Calculated properties

Within r2SCAN+rVV10, YAgTa2Te6 [P-1, No. 2] is found to have a volume of 28.8 Å³/atom.
Ac3BiTe3 [R3c] was studied in r2SCAN+rVV10, where its volume equals 36.0 Å³/atom.